Crystal  Case  Theory  Remark  Result
the gas-phase ion-pair formation e⁻ + CuF(NH2) → CuF⁺ + NH2⁻ + e⁻  -  PBE0-D3(BJ)//ωB97X-D3(BJ)  not checked against measurements  thermochemical threshold at 0 K 12.46 eV
gaseous Se(SiMe3)⁺  triplet, cation of: (trimethylsilyl)selenium  ωB97X-D3(BJ)  -  internuclear separation R(Se–Si) 2.427 Å
reaction cymene* + O* → cyclo[C(C(CH3)2)CHCHC(CH3)CHCH]* + OH* on Ru(0001)  cymene: p-cymene  r²SCAN+rVV10//rev-vdW-DF2  not checked against measurements  ΔE of reaction with adsorbates at infinite separation 0.08 eV
the gas-phase dissociative ionization e⁻ + AcOEt → OEt + CH3CO⁺ + 2 e⁻  parent molecule: ethyl acetate  CCSD(T)//ωB97X-D3(BJ)  a structure keeps a stray imaginary mode  thermochemical threshold at 0 K 11.18 eV